Simulation summary

According to r²SCAN+rVV10, the reaction O-Ti(NMe2)3* + H2O → O-Ti(NMe2)2(OH)* + HNMe2 (co-reactant's ligand exchange; following O-H* + Ti(NMe2)4 → O-Ti(NMe2)3* + HNMe2; the grafted Ti is bonded to two O and one OH of the surface) on hydroxylated monoclinic ZrO2 (001) with a bridging OH density of 7.5 nm⁻² (1.07 nm² surface cell) has a highest occupied level of the slab (after the step, with any gaseous product gone, relative to vacuum) of -5.32 eV, a lowest unoccupied level of the slab (after the step, with any gaseous product gone, relative to vacuum) of -2.47 eV and a change in the cell's outward dipole (after the step, with any gaseous product gone, from the surface before the step) of -0.18 e Å. According to r²SCAN+rVV10, aniline adsorbed on AlN(10-10), with one NH2 on each top Al and one H on each top N (adsorbed without dissociation, 1.08/nm²) (remark: not checked against measurements) has an adsorption energy (negative if bound) of -0.65 eV. According to r²SCAN, Ag interstitial in a-Ta2O5 (in the +1 charge state, mean over the most stable site of each cell) (remark: this method missed its lab check; a learned potential made the glass) has a distance from Ag to its nearest atom of 2.33 Å. According to PBE0-D3(BJ)/SMD//B3LYP-D4 with no outer waters, the aqueous conversion of [Mn(C2H5O7P2)(OH)(H2O)3]⁻ (octahedral, quintet, ligand bound by 2 phosphoryl O, protonated at alcohol O and phosphoryl O) to [Mn(C2H6O7P2)(OH)2(H2O)2]⁻ (octahedral, quintet, ligand bound by 2 phosphoryl O, protonated at alcohol O and phosphoryl O ×2) (balanced by liquid water; ligand, in any protonation state: 1-hydroxyethane-1,1-diphosphonate) (remark: not checked against measurements) has a standard Gibbs energy change at 25 °C of 1.1 kJ/mol. At the HSE06 on r²SCAN geometries level, an In atom (neighbours O at 2.06, 2.08, 2.09, 2.20 and 2.29 Å; nearest metal In at 3.00 Å; 2.47 Å from the defect) at an O vacancy (charge +2; the missing O was bonded to 4 In; nearest metals In at 2.5 Å, In at 2.5 Å, In at 2.5 Å, In at 2.7 Å and In at 3.5 Å) in amorphous In2O3 (remark: such values missed their lab check, which had only other elements; a learned potential made the glass) shows a quadrupole coupling C_Q of ¹¹⁵In of 324 MHz and a field-gradient asymmetry η of 0.15. At the r²SCAN level, Li on Al's site in luzonite Ga3AlAs4 in P-43m (an ordered alloy) shows a distance from the Li atom to its nearest neighbour, As (charge -2) of 2.41 Å and a displacement of the Li atom from the lattice site (charge -2) of 0.01 Å. At the r²SCAN+rVV10 level, the reaction Ge-Ge + H2O → Ge-OH + H-Ge of one molecule with one Ge-Ge bond in GeSe (amorphous) (at one 2.59 Å bond picked for a low transition state and for a low product, with the attacked Ge bonded to 2 Se and 1 Ge, and the leaving Ge to 3 Se and 1 Ge at angles of 107°, 116° and 122° to the bond, in the product) (remark: a learned potential made the glass) shows a Bader charge of the attacked Ge of 0.98 e, a Bader charge of the leaving Ge of 1.07 e, a Bader charge of the molecule's O of -1.25 e and a Bader charge of the transferred H of -0.25 e. At the r²SCAN on r²SCAN+rVV10 geometries level, a C atom (bonded to 2 C and 2 Co) of intact adsorbed dicobalt hexacarbonyl tert-butylacetylene on bare α-Al2O3(0001) (coverage 0.73 per nm²) (remark: a bond of the surface opens) shows a Bader charge of C (ground state) of -0.28 e, a Bader charge of C (with the core hole, counting its charge) of -1.16 e and an adsorbate's gain of Bader electrons with the core hole (which overstates the charge transfer) of 0.19. At the r²SCAN level, monoclinic P21/c Hf0.5Zr0.5O2 doped with 12.5% Ti on the cation sites (in-plane cell vectors of the polar phase's (001) plane scaled by -2% biaxial strain, own orientation of lowest energy, one special quasi-random Hf14Zr14Ti4O64 cell) (remark: not checked against measurements) shows an energy relative to the polar Pca21 film of -52.2 meV per formula unit. According to HSE06, the Ga_i–B_Ga pair in wurtzite GaN (charge 0, spin 1/2, about Cs symmetry, nucleus: Ga with 3 N at 1.93 to 1.95 Å and 1 B at 2.02 Å, 2.74 Å from the atom with the most spin) (remark: the isotropic part lacks core polarization) has an isotropic ⁶⁹Ga hyperfine coupling a of 897 MHz and an axial ⁶⁹Ga hyperfine coupling b (A∥ = a + 2b) of 62.4 MHz. According to HSE06 on r²SCAN geometries, an O atom (bonded to 2 In and 2 Zn; 3.01 Å from the defect) at an O vacancy (charge +2; the missing O was bonded to 2 In and 2 Zn; nearest metals Zn at 2.2 Å, In at 2.5 Å, In at 2.6 Å, Zn at 2.7 Å and Zn at 3.1 Å) in a-InZnO (In:Zn = 1:2) (remark: such values missed their lab check; a learned potential made the glass; the sign means little, as η is near 1) has a quadrupole coupling C_Q of ¹⁷O of -3.96 MHz. According to PBE0-D3(BJ)/SMD//B3LYP-D4 with 12 explicit outer waters, the aqueous ligand exchange reaction [WO3(C2H4NO2)(OH)]²⁻ + C2H5NO2 → [WO3(C2H4NO2)2]²⁻ + H2O (ligand, in any protonation state: glycinate) (remark: not checked against measurements, and ωB97M-V/SMD's mean absolute error on binding constants is 2.5 log units) has a log10 of the equilibrium constant at 25 °C of -0.7.